DFT results

crystal  space group  case  functional  remark  calculated bandgap [eV]  experimental value
Cu2S3Si  Cmc2_1  -3% biaxial strain in the (001) plane, other dimensions held  PBE0-1/3  -  3.7  unstrained Cu2S3Si (phase not stated): band gap = 2.56 eV
PdNiGe2Si2  R-3m  -  DFT (LDA)  -  0.0  -
GaIn2Na3O6  P-31m  -  evGW0@r2SCAN  -  4.2  -
PtNiB2  Pmn21  -  DFT (r2SCAN)  -  0.0  -
In4GeS3  I4/mmm  -  r2SCAN-L  -  0.0  -
Ag2Zn2AlGaTe6  P1  -  hybrid DFT (HSE06)  -  1.1  -
Hf2Se4Te2Zr  P3m1  -  HSE06+D3(BJ)  -  0.0  -
rock-salt yttrium monosulfide  -  -  hybrid DFT (HSE06)  -  0.0  band gap = 0 eV (a metal, no gap)
AlInRaTe4  I222  +2.4% uniaxial strain along [100]  hybrid DFT (HSE06)  -  2.0  -
CsInRbTe2Tl  Pm  -  evGW0@r2SCAN  -  1.9  -
Ca2O6PbW  C2/m  -  hybrid DFT (HSE06)  -  2.7  -
ordered Ca0.25Sr0.75S  P4/mmm  +3% biaxial strain in the (100) plane, other dimensions held  MVS  -  3.2  -
Rb4AlGa3Si2Ge2  Imm2  -  r2SCAN50  doubtful: the k-mesh, or the interpolation on it, may be too coarse  2.2  -
Pd2AlGaTe8  P-1  -  hybrid DFT (HSE06)  -  0.0  -
CN3TaZr3  Amm2  -  HSE12s+SOC  -  0.0  -
ordered OsSi0.75Ge0.25  R3  on the lattice of V4Si3Ge  DFT (LDA)  -  0.4  -
N3NbTiZr  I4mm  -  AM05  -  0.0  -
IrSr2Zn  Cm  -  hybrid DFT (HSE06)  -  0.0  -
Zr5Zn  P-62m  +2.25% shear strain between [1-100] and [11-20]  DFT (LDA)  -  0.0  -
VIr3  Pm-3m  +3% uniaxial strain along [001]  hybrid DFT (HSE06)  -  0.0  -
MgRb2Se4Si  I-42m  -  DFT (r2SCAN)  -  3.4  -
Ga2AlB2N5  Imm2  at 4 GPa  HISS  -  4.9  -
Ir2Mg6Rh  P-3m1  -  DFT (PBEsol)  -  0.0  -
Au3Cu  I4/mmm  +2.4% biaxial strain in the (100) plane  optB88-vdW  -  0.0  unstrained Au3Cu (ordered L1_2, Pm-3m): band gap = 0 eV (metallic, no gap)